| Compound | Space group | System | measured | Functional | Result |
|---|---|---|---|---|---|
| monoclinic Nb5PbSe8 | C2/m | - | - | r²SCAN | hyperbolic bandwidth 0.00 eV; chroma C* 10; color coordinate L* 72; CIELAB red–green component 1; CIELAB yellow-blue coordinate b* 10; smallest principal plasma frequency ħω_p 0.86 eV |
| orthorhombic GaNb3N | Cmcm | - | - | r²SCAN | net spin moment 0.00 Bohr magnetons per atom |
| orthorhombic CuBiSe2 | Pnma | - | - | r2SCAN+rVV10 | crystal density 7.28 g/cc; decomposition energy ΔE_d (compound minus competing phases) 26 meV per atom; E_coh 3.33 eV per atom |
| tetragonal PdAgK2Cl5 | P4/mmm | - | - | r²SCAN | electron effective mass m* 0.52 m0 |
| orthorhombic Bi2Pb5Hg | Pmmm | - | - | GGA-PBEsol | mean linear thermal expansion coefficient at 300 K (full QHA, PBEsol) 39.7 ppm/°C; degree of cancellation of the positive part of the thermal expansion by negative-γ phonon modes at 300 K with the PBEsol functional 0.0 % |
| IrCuSnSb | P3m1 | - | - | r²SCAN | V/N 19.4 Å3/atom |
| tetragonal Pb2CaRaF8 | I-4m2 | - | - | HSE06 | calculated band-gap energy 5.97 eV |
| BaAg7O8 | Pm-3 | - | - | r²SCAN | ΔH_f -0.49 eV per atom |
| trigonal CuLi2N | P-3m1 | temperature: 300 | - | PET-OMAD, anharmonic (SCPH), on a structure that the potential relaxed and DFT didn't | static frequency of the softest supercell mode at 300 K from SCPH with an MLIP -32 cm⁻¹; lowest static phonon frequency among unit-cell-doubling modes at 300 K from SCPH using a machine-learning interatomic potential -32 cm⁻¹; anharmonicity measure σ^A at 300 K (SCPH, MLIP) 0.27; minimum T with no imaginary phonon modes (SCPH + MLIP) 670 K |
| MgPt2Cd | P4/mmm | - | - | r²SCAN | ΔH_f -0.66 eV per atom |
| KSnBr3 | R-3 | - | - | r2SCAN+rVV10 | ω_max(Γ) without LO-TO splitting 173 cm⁻¹; position of the strongest Raman peak between 120 and 400 cm⁻¹ 150 cm⁻¹; Raman scattering efficiency of the strongest peak in the 120–400 cm⁻¹ range 451.0 10⁻⁹ per cm and steradian; combined scattering efficiency of all Raman peaks from 120 to 400 cm⁻¹ (longitudinal optical phonons omitted) 752.2 10⁻⁹ per cm and steradian; peak area of the strongest Raman mode in the 120–400 cm⁻¹ region normalized to the area of the entire spectrum 22 % |
| tetragonal PbTlSe2 | P4/mmm | - | - | GGA-PBEsol | crystal density 8.61 g/cc; electronic DOS g(E_F) 0.42 per eV per atom |
| tetragonal Bi5Hg2Li5 | P4mm | - | - | r2SCAN+rVV10, from the optical spectrum | conduction-electron plasma energy 6.91 eV |
| Ca2InS2Br3 | C2/m | - | - | r²SCAN | effective electron mass m_n* in the direction of lowest mass 0.21 m0; electron effective mass in the heaviest direction 16.18 m0; conduction-band density of states effective mass 0.76 m0; energy separation to the next conduction band at the CBM 0.63 eV; minimum CB to CB+1 separation ΔE_min around the CBM 0.57 eV; hole effective mass in the lightest direction 0.72 m0 |
| rhombohedral CdCN2 | R3m | - | - | r²SCAN | hole effective mass in the heaviest direction 1.43 m0; splitting between the top two valence bands at the VBM 0.00 eV; minimum same-k energy spacing from the lowest conduction band to the next near the conduction band minimum 4.41 eV; minimum VB1–VB2 splitting over states near the VBM 0.00 eV |
| rhombohedral CdBrF | R-3m | - | - | the Bethe-Salpeter equation (on r2SCAN's bands) | BSE binding energy of the lowest singlet exciton 0.367 eV; energy offset ΔE of the lowest optically bright exciton from the lowest singlet state 0.000 meV |
| orthorhombic AlAgGe | Ima2 | - | - | r²SCAN | volume-normalized absorption cross-section of a small spherical particle in water, averaged over λ = 700–1350 nm 2.4 μm² per μm³; volume-normalized absorption cross-section of a small spherical particle in water, averaged over λ = 400–700 nm 8.6 μm² per μm³ |
| trigonal AlLuTeO6 | P312 | - | - | r²SCAN | crystal density 6.82 g/cc; decomposition energy ΔE_d (compound minus competing phases) -7 meV per atom; E_coh 5.60 eV per atom |
| rhombohedral PbO | R3m | - | PbO (red, P4/nmm): formation enthalpy -49.61 kcal/mol (298 K, cell e.m.f.) | HSE06 | ΔH_f -0.81 eV per atom |
| orthorhombic Ti2Mg3B10 | Cmmm | - | - | r²SCAN | V/N 9.1 Å3/atom |
| cubic CaBa2SeO6 | Fm-3m | - | - | r²SCAN | V/N 13.8 Å3/atom |
| monoclinic Li2SeI6 | C2/m | - | - | r²SCAN | ion-clamped dielectric constant 7.30 |
| trigonal Tl2CsCl3 | P-3m1 | - | - | r²SCAN | crystal density 5.72 g/cc; decomposition energy ΔE_d (compound minus competing phases) 9 meV per atom; E_coh 2.98 eV per atom |
| rhombohedral Re2Y2I | R-3m | - | - | r2SCAN+rVV10, from the Fermi surface | directionally averaged Drude plasma energy 2.29 eV |